DFT results

Within LDA, Nb₅VSn₂ (space group P4̄m2, No. 115) is found to have a density of states within about 0.2 eV of the Fermi energy of 1.549 states/eV per atom.

ZrTi3Si4 (space group Cm) (+1% uniaxial strain along [100]) was studied in SG4, where its density of states within about 0.2 eV of the Fermi energy equals 0.376 states/eV per atom, its E_strained − E_unstrained equals 0.682 meV/atom and its uniaxial stress (tension positive) equals 1.603 GPa.

Within MS-B86bl, AlB2-type NbB₂ (space group P6/mmm, No. 191) is found to have a density of states within about 0.2 eV of the Fermi energy of 0.338 states/eV per atom and an avg. Fermi velocity vF of 8.399 10⁵ m/s.

Within r2SCAN, Zr₆WPt (space group I4/mmm, No. 139) (at p = 3 GPa) is found to have a density of states within about 0.2 eV of the Fermi energy of 0.991 states/eV per atom.

Within rVV10, gray As (space group R-3m) is found to have a density of states within about 0.2 eV of the Fermi energy of 0.108 states/eV per atom.

Within r2SCAN+SOC, Pt₂PdZn₄ (space group I4/mmm, No. 139) is found to have a density of states within about 0.2 eV of the Fermi energy of 0.238 states/eV per atom.

Within r2SCAN, BaIrNiCu (space group R3m, No. 160) (+1.6% biaxial (0001) strain at constant perpendicular cell length) is found to have a density of states within about 0.2 eV of the Fermi energy of 0.591 states/eV per atom, an avg. Fermi velocity vF of 2.779 10⁵ m/s, an E_strained − E_unstrained of 9.977 meV/atom and a half-trace of the in-plane stress tensor (compression negative) of 4.581 GPa.

Within mBEEF, NiAu₃ (space group P4/mmm, No. 123) (-4.5% biaxial (001) strain at constant perpendicular cell length) is found to have a density of states within about 0.2 eV of the Fermi energy of 0.511 states/eV per atom and an avg. Fermi velocity vF of 5.828 10⁵ m/s.

Ti₂N₂Se (space group P3̄m1, No. 164) was studied in r2SCAN, where its density of states within about 0.2 eV of the Fermi energy equals 0.122 states/eV per atom.

Within HSE06, NbTaW₂Si₂ (space group Fmm2, No. 42) is found to have a density of states within about 0.2 eV of the Fermi energy of 0.547 states/eV per atom.

Within r2SCAN, CuInSe₂ (space group R3m, No. 160) (in the CuInS₂ lattice) is found to have a density of states within about 0.2 eV of the Fermi energy of 0.036 states/eV per atom.

Within HSE03, Nb₆NiGa (space group Pm3̄, No. 200) is found to have a density of states within about 0.2 eV of the Fermi energy of 1.249 states/eV per atom.